Simulation summary

- WIn$_6$MgO$_{12}$ (space group P$\bar{1}$, triclinic): r2SCAN+U Mg RMS displacement per axis at 0 K 0.048 Å, In RMS displacement per axis at 0 K 0.033 Å, W RMS displacement per axis at 0 K 0.027 Å, O RMS displacement per axis at 0 K 0.054 Å